Calculated properties

## rhombohedral LaAlO3 (space group R-3c), vanadium at the aluminum position, spin-polarized, total moment 2 μB at charge state 0 and 3 μB at charge state -1
HISS results
configuration coordinate displacement ΔQ for the 0/-1 transition: 1.76 amu^½ Å
largest shift in atomic position between the relaxed 0 and -1 charge states: 0.07 Å

## monoclinic ZrO2 (space group P21/c), As on Zr's site, net spin 1 μB at charge 0 and 0 μB at charge -1
HISS results
remark: one charge is never the lowest (negative U)
configuration coordinate displacement ΔQ for the 0/-1 transition: 2.66 amu^½ Å
largest shift in atomic position between the relaxed 0 and -1 charge states: 0.37 Å

## O-vacancy defect near the interface between Al2O3 and Si(001), 0.5 Å into amorphous Al2O3 from interface 2 = lower (001) Si face against Al2O3, 1 Al + 1 Si coordinated site
HSE results
remark: one site in one model; one charge is only metastable; includes a wider rearrangement of the stack; this method missed its lab check; includes rebonding
configuration coordinate displacement ΔQ for the +1/0 transition: 18.6 amu^½ Å

## an O vacancy near the interface of amorphous Al2O3 on SnO(001), 4.9 Å into the amorphous Al2O3 from interface 2, at a site bonded to 3 Al
HSE06+D3(BJ) results
remark: one site in one model; one charge is only metastable; a lower structure may be missing; this method missed its lab check; includes rebonding
configuration coordinate displacement ΔQ for the +2/+1 transition: 13.0 amu^½ Å